Calculated properties

Task: estimate the transition-state theory on HSE06-D3(BJ)//r2SCAN+rVV10 result for H2O adsorbed on a full inhibitor layer of pivalic acid (bound by tBuCOOH + OH* → C5H9O2* + H2O; 2.8 per nm²) on amorphous SiO2 with 4.1 OH per nm² (1.45 nm² cell) (remark: r2SCAN+rVV10 missed its lab check on layers' densities and losses; one patch of a glass that a learned potential made; the slab has a lower form).
Answer: Arrhenius activation energy of molecular desorption (250 °C) 0.34 eV, log10 of the rate constant of molecular desorption in s⁻¹ (150 °C) 10.5, log10 of the rate constant of molecular desorption in s⁻¹ (250 °C) 11.3, log10 of the rate constant of molecular desorption in s⁻¹ (350 °C) 11.8 and log10 of the rate constant of molecular desorption in s⁻¹ (450 °C) 12.1

Q: What does transition-state theory on r2SCAN+rVV10 give for CF3C2H4SH adsorbed on a-HfO<sub>2</sub> (6.7 OH/nm²) (surface cell area 1.19 nm²) (remark: not checked against measurements; one patch of a glass that a learned potential made)?
A: The Arrhenius activation energy of molecular desorption (250 °C) is 1.07 eV, the log10 of the prefactor of molecular desorption in s⁻¹ (250 °C) is 18.7, the log10 of the rate constant of molecular desorption in s⁻¹ (150 °C) is 5.9, the log10 of the rate constant of molecular desorption in s⁻¹ (250 °C) is 8.3, the log10 of the rate constant of molecular desorption in s⁻¹ (350 °C) is 10.0 and the log10 of the rate constant of molecular desorption in s⁻¹ (450 °C) is 11.2.

Q: What does transition-state theory on r2SCAN+rVV10 give for tricarbonyl(2,3-dimethylbutadiene)ruthenium adsorbed on a full inhibitor layer of acetylacetone (enol) (bound by Hacac + NH2* → C5H7O2* + NH3; 3.4 per nm²), less one molecule per cell, on amorphous Si<sub>3</sub>N<sub>4</sub> with surface densities of 4.3 NH<sub>2</sub> and 4.3 NH per nm² (surface cell area 1.16 nm²) (remark: not checked against measurements; one patch of a glass that a learned potential made; the slab has a lower form; with estimated vibrations)?
A: The Arrhenius activation energy of molecular desorption (250 °C) is 0.67 eV, the log10 of the prefactor of molecular desorption in s⁻¹ (250 °C) is 18.4, the log10 of the rate constant of molecular desorption in s⁻¹ (150 °C) is 10.5, the log10 of the rate constant of molecular desorption in s⁻¹ (250 °C) is 12.0 and the log10 of the rate constant of molecular desorption in s⁻¹ (350 °C) is 13.0.

Q: What does transition-state theory on rev-vdW-DF2//r2SCAN+rVV10 give for pentanenitrile adsorbed on bare W(110) (1.13 nm² cell) (remark: this method missed its lab check on desorption)?
A: The Arrhenius activation energy of molecular desorption (250 °C) is 3.65 eV, the log10 of the rate constant of molecular desorption in s⁻¹ (150 °C) is -24.5, the log10 of the rate constant of molecular desorption in s⁻¹ (250 °C) is -16.2, the log10 of the rate constant of molecular desorption in s⁻¹ (350 °C) is -10.5 and the log10 of the rate constant of molecular desorption in s⁻¹ (450 °C) is -6.5.

Task: estimate the transition-state theory on r2SCAN+rVV10 result for NH3 adsorbed on a full inhibitor layer of acetylacetone (enol) (bound by Hacac → C5H7O2* + ½ H2; 2.5 per nm²) on bare ruthenium(0001) (surface cell area 1.57 nm²) (remark: this method missed its lab check on layers' densities and losses).
Answer: Arrhenius activation energy of molecular desorption (250 °C) 0.70 eV, log10 of the prefactor of molecular desorption in s⁻¹ (250 °C) 17.2, log10 of the rate constant of molecular desorption in s⁻¹ (150 °C) 8.8, log10 of the rate constant of molecular desorption in s⁻¹ (250 °C) 10.4, log10 of the rate constant of molecular desorption in s⁻¹ (350 °C) 11.5 and log10 of the rate constant of molecular desorption in s⁻¹ (450 °C) 12.3

Q: What does transition-state theory on rev-vdW-DF2//r2SCAN+rVV10 give for H2 adsorbed on a full inhibitor layer of methoxytrimethylsilane (bound by SiMe3(OMe) → SiC4H11O* + ½ H2; 2.6 per nm²) on bare molybdenum(110) (surface cell area 1.54 nm²) (remark: r2SCAN+rVV10 missed its lab check on layers' densities and losses; the adsorbed molecule has a nearly broken bond)?
A: The Arrhenius activation energy of molecular desorption (250 °C) is 0.35 eV, the log10 of the rate constant of molecular desorption in s⁻¹ (150 °C) is 10.4, the log10 of the rate constant of molecular desorption in s⁻¹ (250 °C) is 11.2, the log10 of the rate constant of molecular desorption in s⁻¹ (350 °C) is 11.8 and the log10 of the rate constant of molecular desorption in s⁻¹ (450 °C) is 12.1.

Task: estimate the transition-state theory on optB88-vdW//r2SCAN+rVV10 result for Mo(CO)6 adsorbed on a full inhibitor layer of 1-octanethiol (bound by OctSH + OH* → C8H17S* + H2O; 4.5 per nm²), less one molecule per cell, on a-Al<sub>2</sub>O<sub>3</sub> (7.2 OH/nm²) (surface cell area 1.11 nm²) (remark: not checked against measurements; one patch of a glass that a learned potential made; the slab has a lower form; with estimated vibrations).
Answer: Arrhenius activation energy of molecular desorption (250 °C) 0.49 eV, log10 of the rate constant of molecular desorption in s⁻¹ (150 °C) 10.5, log10 of the rate constant of molecular desorption in s⁻¹ (250 °C) 11.7 and log10 of the rate constant of molecular desorption in s⁻¹ (350 °C) 12.4

Task: estimate the transition-state theory on rev-vdW-DF2//r2SCAN+rVV10 result for RuO4 adsorbed on a full inhibitor layer of butylphosphonic acid (bound by BuPO3H2 → PC4H10O3* + ½ H2; 5.6 per nm²), less one molecule per cell, on TiN (100), bare (surface cell area 1.78 nm²) (remark: not checked against measurements; its electronic state is in doubt; the adsorbed precursor is ionized, so this holds only at about one per cell; with estimated vibrations).
Answer: Arrhenius activation energy of molecular desorption (250 °C) 0.94 eV, log10 of the rate constant of molecular desorption in s⁻¹ (150 °C) 4.1, log10 of the rate constant of molecular desorption in s⁻¹ (250 °C) 6.3 and log10 of the rate constant of molecular desorption in s⁻¹ (350 °C) 7.7

Q: What does transition-state theory on r2SCAN+rVV10 give for tetrakis(dimethylamido)hafnium adsorbed on a full inhibitor layer of trimethoxy(propyl)silane (bound by Si(nPr)(OMe)3 + H* → SiC5H13O2* + CH4O; 1.6 per nm²) on a-Ta<sub>2</sub>O<sub>5</sub> (4.7 OH/nm²) (surface cell area 1.27 nm²) (remark: not checked against measurements; one patch of a glass that a learned potential made; the slab has a lower form; with estimated vibrations)?
A: The Arrhenius activation energy of molecular desorption (250 °C) is 0.79 eV, the log10 of the prefactor of molecular desorption in s⁻¹ (250 °C) is 19.1, the log10 of the rate constant of molecular desorption in s⁻¹ (150 °C) is 9.7, the log10 of the rate constant of molecular desorption in s⁻¹ (250 °C) is 11.5 and the log10 of the rate constant of molecular desorption in s⁻¹ (350 °C) is 12.7.

Task: estimate the transition-state theory on rev-vdW-DF2//r2SCAN+rVV10 result for AlCl3 adsorbed on a full inhibitor layer of butanethiol (bound by BuSH → C4H9S* + ½ H2; 6.1 per nm²), less one molecule per cell, on bare copper(111) (surface cell area 1.48 nm²) (remark: not checked against measurements; the adsorbed precursor has a lower state, perhaps behind a barrier; with estimated vibrations).
Answer: Arrhenius activation energy of molecular desorption (250 °C) 0.36 eV, log10 of the rate constant of molecular desorption in s⁻¹ (150 °C) 11.7 and log10 of the rate constant of molecular desorption in s⁻¹ (250 °C) 12.6